Relaxed structures from a DFT study of C on P's site at the Ga core of the 30° Shockley partial in GaP (F-43m)

They can include metastable forms and reference structures, such as a clean host or a free molecule. Learned potentials proposed many of the starting structures, and made any amorphous part.

The defect in the dipole's cell (CGa288P287, charge +1), relaxed in r2SCAN:
576
Lattice="20.6184 -18.908 0.9328 19.5518 18.908 -0.8187 0 0 15.4207" pbc="T T T"
P 12.013 9.05 -0.342
Ga 27.624 9.82 -0.282
P 16.532 5.9 -0.172
Ga 25.437 6.677 -0.188
P 18.737 9.036 -0.157
P 25.411 9.031 -0.2
Ga 14.253 9.845 -0.232
Ga 20.964 9.816 -0.15
P 14.272 12.219 -0.22
P 21.071 2.742 -0.058
Ga 16.598 3.543 -0.105
Ga 23.284 3.531 -0.078
P 23.223 5.888 -0.139
Ga 18.763 6.677 -0.14
P 20.966 12.176 -0.121
Ga 16.521 12.977 -0.136
Ga 23.187 12.959 -0.148
P 16.585 15.337 -0.058
P 23.208 15.318 -0.079
Ga 18.824 16.136 -0.031
P 12.473 -0.442 0.142
Ga 14.629 0.398 0.057
Ga 21.192 0.384 0.054
Ga 12.495 -2.809 0.277
Ga 25.825 -2.76 0.252
P 28.167 -6.68 0.399
Ga 10.317 -6.061 0.447
P 30.428 -3.468 0.415
Ga 30.406 -5.852 0.494
P 10.347 -3.746 0.454
P 8.072 -6.745 0.565
Ga 5.861 -2.793 0.683
Ga 32.698 -2.695 0.818
P 5.9 -0.415 0.817
Ga 3.749 0.421 0.918
P 39.59 -0.4 1.029
P 32.846 -0.341 1.115
Ga 37.371 0.401 1.067
P 4.055 2.769 1.149
Ga 6.325 3.538 1.217
P 6.382 5.9 1.319
Ga 33.171 3.581 1.395
P 33.204 5.936 1.461
Ga 8.637 6.657 1.502
P 9.21 -0.603 1.615
P 10.985 2.696 1.626
P 30.955 2.875 1.61
Ga 28.758 6.727 1.61
P 28.747 9.071 1.627
Ga 10.892 9.854 1.565
Ga 13.213 3.532 1.736
P 13.16 5.894 1.661
P 26.559 5.903 1.73
Ga 15.397 6.686 1.738
P 15.38 9.051 1.71
Ga 24.299 9.813 1.737
P 17.726 2.75 1.848
Ga 26.608 3.545 1.796
P 19.884 5.89 1.797
Ga 22.107 6.673 1.789
P 22.078 9.031 1.775
Ga 17.618 9.824 1.767
P 17.631 12.186 1.794
P 24.293 12.169 1.763
Ga 19.862 12.971 1.814
P 28.884 -0.404 1.932
P 24.406 2.744 1.853
Ga 19.949 3.532 1.859
P 19.912 15.333 1.89
Ga 22.139 16.129 1.876
P 15.658 -0.398 2.037
P 22.328 -0.406 1.989
Ga 11.303 0.373 1.995
Ga 17.87 0.395 1.999
Ga 24.535 0.387 1.965
P 17.994 -16.144 2.098
Ga 20.223 -15.349 2.074
P 20.235 -3.545 2.114
Ga 15.782 -2.757 2.135
Ga 22.458 -2.764 2.121
P 20.291 -12.988 2.157
Ga 15.864 -12.185 2.209
Ga 22.524 -12.202 2.171
P 15.868 -9.829 2.239
P 22.547 -9.84 2.202
Ga 24.783 -9.06 2.249
Ga 18.09 -9.046 2.199
P 18.068 -6.687 2.187
P 24.776 -6.696 2.227
Ga 20.292 -5.904 2.175
P 13.576 -3.56 2.222
P 26.971 -3.546 2.216
Ga 30.946 0.609 2.217
Ga 13.615 -5.919 2.261
Ga 27.012 -5.91 2.299
Ga 9.189 -2.892 2.305
Ga 29.202 -2.73 2.261
P 29.278 -9.87 2.397
Ga 11.42 -9.071 2.369
P 11.406 -6.723 2.396
P 31.532 -6.673 2.452
Ga 6.957 -5.964 2.507
Ga 33.782 -5.909 2.644
P 6.973 -3.612 2.558
Ga 7.203 0.387 2.628
P 33.834 -3.545 2.725
Ga 36.099 -2.779 2.811
P 2.712 -0.408 2.845
Ga 0.51 0.403 2.889
P 36.318 -0.419 2.998
Ga 34.131 0.373 3.043
P 7.495 2.706 3.133
P 34.246 2.755 3.296
Ga 32.104 6.716 3.409
Ga 9.776 3.442 3.479
Ga 29.886 3.697 3.543
P 9.772 5.832 3.462
P 29.864 6.017 3.535
P 12.013 9.041 3.517
Ga 12.011 6.661 3.565
Ga 14.255 9.828 3.632
Ga 27.633 9.833 3.573
P 14.351 2.745 3.707
P 27.731 2.757 3.711
P 16.524 5.898 3.685
P 23.23 5.891 3.716
Ga 18.759 6.676 3.717
Ga 25.445 6.685 3.662
P 18.736 9.037 3.699
P 25.417 9.04 3.654
Ga 20.966 9.821 3.705
P 14.275 12.196 3.652
P 20.974 12.184 3.733
Ga 16.518 12.969 3.726
Ga 23.2 12.97 3.707
P 21.078 2.744 3.797
Ga 16.588 3.536 3.754
Ga 23.29 3.532 3.774
P 16.572 15.331 3.807
P 23.25 15.335 3.775
Ga 18.81 16.129 3.832
P 19.013 -0.4 3.922
P 25.615 -0.409 3.93
Ga 14.479 0.394 3.935
Ga 21.22 0.388 3.91
Ga 27.805 0.379 3.869
P 21.323 -16.14 3.996
Ga 16.902 -15.346 4.045
Ga 23.565 -15.345 4.014
Ga 19.119 -2.758 4.033
P 12.234 -0.417 4.04
P 16.962 -12.983 4.121
P 23.637 -12.984 4.102
Ga 19.185 -12.195 4.093
P 19.2 -9.833 4.124
Ga 21.428 -9.051 4.126
P 21.412 -6.69 4.112
Ga 16.957 -5.905 4.116
Ga 23.643 -5.913 4.139
P 23.59 -3.553 4.071
P 16.906 -3.547 4.06
Ga 12.442 -2.771 4.137
Ga 25.817 -2.763 4.109
Ga 25.881 -12.205 4.169
P 25.914 -9.838 4.19
Ga 14.763 -9.05 4.178
P 14.742 -6.696 4.172
P 12.551 -9.849 4.259
Ga 28.158 -9.054 4.298
P 28.171 -6.674 4.251
Ga 10.262 -5.901 4.312
Ga 30.411 -5.843 4.343
P 10.223 -3.51 4.324
P 30.44 -3.45 4.255
P 8.063 -6.722 4.422
Ga 5.93 -2.794 4.534
P 6.167 -0.424 4.63
Ga 32.732 -2.738 4.657
Ga 3.914 0.394 4.745
Ga 31.019 0.621 4.719
P 39.574 -0.41 4.913
P 33.073 -0.41 5.024
Ga 37.383 0.403 4.964
P 4.079 2.756 4.996
Ga 6.34 3.527 5.058
P 6.391 5.894 5.163
Ga 33.195 3.614 5.251
P 33.216 5.958 5.32
P 30.999 2.87 5.415
Ga 8.64 6.657 5.35
Ga 10.892 9.857 5.418
P 10.943 2.673 5.506
P 13.149 5.878 5.523
Ga 28.755 6.743 5.482
P 28.746 9.082 5.492
Ga 13.193 3.509 5.602
Ga 26.606 3.55 5.62
P 26.559 5.908 5.585
Ga 15.389 6.677 5.599
Ga 22.108 6.671 5.641
P 15.376 9.044 5.576
P 22.077 9.029 5.629
Ga 17.616 9.821 5.624
Ga 24.297 9.809 5.592
P 24.288 12.163 5.623
P 24.406 2.746 5.711
P 17.73 2.751 5.699
Ga 19.953 3.532 5.712
P 19.886 5.89 5.651
P 17.631 12.184 5.654
Ga 19.864 12.971 5.67
P 19.914 15.334 5.743
Ga 22.142 16.135 5.72
P 15.678 -0.403 5.836
P 29.087 -0.342 5.771
Ga 17.883 0.395 5.823
Ga 24.525 0.39 5.845
Ga 20.223 -15.342 5.935
P 22.322 -0.405 5.866
P 17.996 -16.14 5.959
P 20.292 -12.981 6.013
Ga 22.523 -12.192 6.028
P 18.07 -6.683 6.048
Ga 20.294 -5.902 6.034
P 13.579 -3.566 6.043
P 20.237 -3.543 5.976
Ga 15.784 -2.761 5.975
Ga 22.461 -2.763 5.982
Ga 11.176 0.364 6.044
Ga 15.878 -12.175 6.065
P 15.873 -9.821 6.099
P 22.551 -9.83 6.057
Ga 24.788 -9.05 6.106
Ga 18.094 -9.041 6.058
P 24.787 -6.685 6.081
Ga 13.62 -5.924 6.1
P 26.999 -3.524 6.064
Ga 29.234 -2.69 6.105
P 29.279 -9.869 6.249
Ga 11.425 -9.08 6.187
P 11.411 -6.732 6.186
Ga 27.025 -5.894 6.151
P 31.53 -6.669 6.306
Ga 6.951 -5.977 6.377
Ga 9.157 -2.888 6.373
Ga 33.783 -5.918 6.512
P 6.949 -3.629 6.452
P 33.831 -3.554 6.596
Ga 36.093 -2.778 6.682
P 2.737 -0.4 6.651
Ga 0.526 0.402 6.727
Ga 7.075 0.406 6.68
P 36.304 -0.414 6.897
Ga 34.129 0.421 6.973
P 7.458 2.735 7.009
P 9.152 -0.596 7.058
P 34.253 2.781 7.161
Ga 9.754 3.464 7.348
Ga 29.886 3.628 7.342
P 9.764 5.848 7.32
Ga 32.105 6.731 7.266
P 29.883 5.969 7.382
Ga 12.008 6.67 7.421
P 12.013 9.05 7.373
Ga 27.625 9.82 7.438
P 16.531 5.901 7.54
Ga 25.439 6.677 7.518
P 25.412 9.03 7.511
Ga 14.254 9.842 7.495
P 14.272 12.215 7.527
P 14.373 2.743 7.559
P 27.721 2.782 7.558
Ga 16.597 3.544 7.605
Ga 23.287 3.532 7.63
P 23.225 5.888 7.573
Ga 18.763 6.678 7.571
P 18.737 9.036 7.554
Ga 20.964 9.817 7.56
P 20.966 12.176 7.589
Ga 16.52 12.976 7.585
Ga 23.187 12.959 7.563
P 23.208 15.318 7.632
Ga 27.898 0.434 7.659
P 21.074 2.743 7.655
P 16.58 15.338 7.67
Ga 18.821 16.136 7.691
P 18.979 -0.397 7.785
P 25.699 -0.398 7.771
Ga 14.628 0.398 7.767
Ga 21.197 0.386 7.776
P 21.328 -16.14 7.851
Ga 16.92 -15.339 7.911
Ga 23.572 -15.347 7.862
P 16.89 -3.541 7.917
P 23.609 -3.541 7.926
Ga 19.108 -2.755 7.89
P 12.472 -0.442 7.852
P 16.967 -12.979 7.98
P 23.64 -12.985 7.95
Ga 19.191 -12.191 7.951
Ga 25.886 -12.213 8.018
P 19.206 -9.83 7.981
P 25.916 -9.842 8.043
Ga 14.755 -9.045 8.035
Ga 21.434 -9.046 7.983
P 14.728 -6.688 8.031
P 21.422 -6.684 7.967
Ga 16.947 -5.9 7.974
Ga 23.655 -5.904 7.994
Ga 12.495 -2.809 7.987
Ga 25.843 -2.757 7.959
P 12.534 -9.824 8.118
P 28.168 -6.676 8.106
P 30.423 -3.46 8.113
Ga 28.158 -9.056 8.152
Ga 10.317 -6.061 8.157
Ga 30.407 -5.851 8.2
P 10.347 -3.746 8.164
P 8.072 -6.746 8.281
Ga 5.861 -2.793 8.394
Ga 32.697 -2.762 8.52
P 5.9 -0.415 8.529
Ga 3.75 0.422 8.633
P 39.592 -0.402 8.781
P 32.975 -0.41 8.884
Ga 37.375 0.4 8.853
P 4.055 2.771 8.861
Ga 6.326 3.541 8.927
P 6.384 5.904 9.03
Ga 33.227 3.604 9.132
Ga 30.985 0.628 9.205
P 33.214 5.949 9.176
Ga 8.638 6.662 9.213
P 9.21 -0.603 9.323
P 10.985 2.697 9.336
P 30.99 2.911 9.29
Ga 28.768 6.711 9.334
P 28.751 9.059 9.347
Ga 10.894 9.865 9.277
Ga 13.213 3.532 9.446
P 13.16 5.894 9.372
P 26.562 5.906 9.442
P 15.382 9.048 9.43
Ga 24.298 9.813 9.447
Ga 26.605 3.553 9.489
P 19.884 5.89 9.507
Ga 15.398 6.684 9.452
Ga 22.106 6.674 9.498
P 22.078 9.031 9.484
Ga 17.619 9.823 9.479
P 17.634 12.184 9.509
P 24.294 12.169 9.473
Ga 19.865 12.969 9.527
P 17.725 2.749 9.557
P 24.41 2.745 9.564
Ga 19.948 3.533 9.568
P 19.914 15.33 9.604
Ga 22.141 16.128 9.588
P 15.654 -0.399 9.747
P 22.353 -0.402 9.707
P 28.99 -0.385 9.684
Ga 11.303 0.373 9.705
Ga 17.866 0.394 9.709
Ga 24.57 0.39 9.687
P 17.998 -16.141 9.828
Ga 20.228 -15.346 9.796
P 20.243 -3.541 9.825
Ga 15.781 -2.757 9.846
Ga 22.468 -2.76 9.832
P 20.294 -12.984 9.871
Ga 15.878 -12.178 9.924
Ga 22.528 -12.197 9.884
P 22.553 -9.833 9.914
Ga 18.094 -9.042 9.911
P 18.072 -6.683 9.898
P 24.789 -6.685 9.937
Ga 20.296 -5.9 9.886
P 13.575 -3.561 9.932
P 27 -3.527 9.926
P 15.872 -9.825 9.95
Ga 24.79 -9.051 9.96
Ga 13.615 -5.921 9.971
Ga 27.027 -5.897 10.011
Ga 9.189 -2.891 10.015
Ga 29.251 -2.745 10.004
P 29.28 -9.863 10.107
Ga 11.422 -9.074 10.076
P 11.406 -6.726 10.105
P 31.533 -6.657 10.165
Ga 6.957 -5.963 10.219
P 6.973 -3.611 10.268
Ga 7.207 0.389 10.337
Ga 33.772 -5.865 10.384
P 33.799 -3.486 10.495
Ga 36.074 -2.765 10.53
P 2.721 -0.41 10.564
Ga 0.523 0.402 10.618
P 36.19 -0.397 10.752
P 7.497 2.708 10.843
Ga 33.946 0.353 11.079
P 34.227 2.748 11.055
Ga 32.108 6.719 11.124
Ga 9.778 3.444 11.189
P 9.773 5.835 11.172
P 29.886 5.955 11.25
P 12.014 9.047 11.227
Ga 29.875 3.617 11.271
Ga 12.011 6.666 11.275
Ga 14.253 9.84 11.344
Ga 27.634 9.831 11.286
P 14.351 2.743 11.416
P 27.711 2.774 11.428
P 16.526 5.894 11.395
P 23.228 5.892 11.425
Ga 18.759 6.675 11.427
Ga 25.442 6.686 11.373
P 18.739 9.035 11.409
P 25.417 9.04 11.365
Ga 20.967 9.82 11.415
P 14.273 12.211 11.369
P 20.978 12.181 11.444
Ga 16.518 12.977 11.436
Ga 23.202 12.969 11.417
P 21.077 2.744 11.505
Ga 16.587 3.533 11.464
Ga 23.287 3.535 11.483
P 16.567 15.336 11.516
P 23.254 15.333 11.485
Ga 18.806 16.127 11.541
P 19.011 -0.401 11.628
P 25.69 -0.403 11.646
Ga 14.476 0.393 11.645
Ga 21.218 0.388 11.614
Ga 27.885 0.433 11.617
P 21.33 -16.14 11.714
Ga 23.569 -15.341 11.728
Ga 19.119 -2.758 11.742
P 12.232 -0.418 11.749
Ga 16.898 -15.357 11.777
P 16.957 -12.99 11.839
P 23.641 -12.98 11.814
Ga 19.183 -12.197 11.806
P 19.2 -9.834 11.836
Ga 21.43 -9.049 11.837
P 21.417 -6.686 11.822
Ga 16.956 -5.906 11.827
Ga 23.65 -5.908 11.85
P 16.905 -3.548 11.769
P 23.603 -3.544 11.781
Ga 12.441 -2.771 11.847
Ga 25.837 -2.763 11.822
Ga 25.885 -12.198 11.88
P 25.921 -9.829 11.901
Ga 14.762 -9.052 11.89
P 14.74 -6.698 11.883
P 12.547 -9.849 11.969
Ga 28.166 -9.038 12.008
P 28.188 -6.653 11.963
Ga 10.262 -5.902 12.021
P 10.222 -3.511 12.034
P 30.491 -3.4 11.984
P 8.063 -6.724 12.133
Ga 30.433 -5.805 12.058
Ga 5.933 -2.792 12.243
P 6.179 -0.424 12.34
Ga 32.754 -2.408 12.419
Ga 3.93 0.395 12.455
P 39.554 -0.411 12.622
C 32.932 -0.37 12.693
Ga 37.349 0.386 12.675
P 4.086 2.757 12.706
Ga 6.345 3.529 12.768
P 6.394 5.897 12.873
Ga 33.206 3.652 12.991
P 33.205 5.982 13.043
Ga 31.225 0.497 13.07
Ga 8.643 6.662 13.06
Ga 10.895 9.867 13.127
P 10.943 2.673 13.216
P 31.017 2.827 13.158
P 13.149 5.878 13.231
Ga 28.762 6.718 13.192
P 28.749 9.063 13.195
Ga 13.193 3.508 13.311
P 26.556 5.91 13.295
Ga 15.39 6.675 13.307
P 15.379 9.042 13.28
P 22.077 9.028 13.339
Ga 17.617 9.82 13.332
Ga 24.297 9.808 13.303
P 24.288 12.163 13.334
P 17.73 2.749 13.408
P 24.397 2.745 13.417
Ga 19.951 3.532 13.421
Ga 26.591 3.557 13.356
P 19.885 5.889 13.361
Ga 22.107 6.672 13.352
P 17.635 12.182 13.359
Ga 19.866 12.969 13.378
P 19.918 15.331 13.447
Ga 22.145 16.134 13.427
P 15.675 -0.404 13.544
P 29.096 -0.371 13.545
Ga 17.88 0.393 13.529
Ga 24.526 0.387 13.541
Ga 20.22 -15.345 13.648
P 22.321 -0.406 13.561
P 17.996 -16.154 13.679
P 20.289 -12.984 13.725
Ga 22.521 -12.193 13.739
Ga 20.293 -5.903 13.744
P 20.237 -3.544 13.684
Ga 15.782 -2.762 13.684
Ga 22.46 -2.764 13.689
Ga 15.875 -12.173 13.782
P 15.871 -9.82 13.811
P 22.55 -9.831 13.768
Ga 24.788 -9.051 13.816
Ga 18.093 -9.041 13.769
P 18.069 -6.684 13.758
P 24.787 -6.685 13.792
Ga 13.619 -5.925 13.811
P 13.578 -3.567 13.753
P 26.995 -3.529 13.784
Ga 29.239 -2.736 13.835
Ga 11.176 0.364 13.755
Ga 11.421 -9.08 13.898
P 11.409 -6.733 13.896
Ga 27.027 -5.899 13.864
P 29.282 -9.863 13.959
P 31.531 -6.657 14.017
Ga 6.951 -5.975 14.085
Ga 9.158 -2.889 14.084
Ga 33.766 -5.856 14.202
P 6.95 -3.627 14.162
P 33.81 -3.477 14.289
Ga 36.082 -2.765 14.387
P 2.746 -0.402 14.352
Ga 33.911 0.319 14.447
Ga 0.537 0.401 14.418
Ga 7.08 0.407 14.391
P 36.18 -0.4 14.564
P 7.46 2.736 14.72
P 9.154 -0.597 14.771
P 34.219 2.713 14.855
P 9.765 5.848 15.029
Ga 32.09 6.739 14.991
Ga 9.755 3.464 15.058
Ga 29.881 3.593 15.112
P 29.878 5.945 15.092
Ga 12.008 6.67 15.129
P 14.374 2.743 15.27
P 27.704 2.771 15.272
Ga 27.856 0.423 15.41
P 18.976 -0.398 15.49
P 25.66 -0.404 15.466
P 21.334 -16.143 15.556
Ga 16.877 -15.366 15.613
Ga 23.575 -15.347 15.57
P 16.888 -3.542 15.626
P 23.597 -3.549 15.635
Ga 19.106 -2.756 15.598
P 16.953 -12.997 15.691
P 23.641 -12.986 15.659
Ga 19.178 -12.202 15.661
Ga 25.886 -12.215 15.728
P 19.199 -9.838 15.691
Ga 21.428 -9.053 15.693
Ga 14.751 -9.045 15.747
P 14.726 -6.688 15.741
P 21.416 -6.691 15.677
Ga 16.946 -5.901 15.683
Ga 23.647 -5.911 15.704
P 12.527 -9.818 15.831
P 25.915 -9.845 15.753
Ga 28.157 -9.059 15.863
